DFT results

When a (010)-oriented surface of monoclinic Sc2AlNbO7 (space group Cm) (film thickness 4.4 Å) is calculated with HSE06 hybrid DFT, the E_surf is 1.38 J/m^2. We ran mBEEF on a (100)-oriented surface of monoclinic SrIn2I4 (space group C2/m) (film thickness 6.1 Å) (remark: doubtful: it includes the strain energy of another functional's geometry) and found that its E_surf is 0.04 J/m^2. When the (11-20) surface of BaSr2Mg2In2 (space group R-3m) (5.2 Å film) is calculated with HSE06 hybrid DFT (remark: doubtful: it includes the strain energy of another functional's geometry), the E_surf is 0.52 J/m^2. We ran HSE06 hybrid DFT on a (110)-oriented surface of monoclinic Au2Ag8Zn (space group C2/m) (film thickness 7.8 Å) (remark: doubtful: it includes the strain energy of another functional's geometry) and found that its E_surf is 0.95 J/m^2. We ran MEAM (force field) on the (101) surface of MnNi2 (space group I41/amd) (10.4 Å film) and found that its E_surf is 1.95 J/m^2. When the (100) surface of Co2PtNi8 (space group C2/m) (18.4 Å film) is calculated with HSEsol (remark: doubtful: it includes the strain energy of another functional's geometry), the E_surf is 2.27 J/m^2. When a (110)-oriented surface of cubic SrAgBi (space group F-43m) (film thickness 12.5 Å) is calculated with r2SCAN+D3(BJ), the E_surf is 0.73 J/m^2. When a (10-10)-oriented surface of hexagonal TaNiGa (space group P-62m) (film thickness 21.7 Å) is calculated with r2SCAN+rVV10, the E_surf is 3.04 J/m^2.